With DFT-PBEsol, we obtain for ScGa4N5 [I-4m2] a bulk modulus B of 177 GPa. Calculations on MnNiTe4 [P2/m] with PBEsol+DMFT yield a maximum long-time d-shell magnetic moment in the paramagnetic phase of 3.335 Bohr magnetons and a maximum instantaneous local moment of a d shell of 3.530 Bohr magnetons.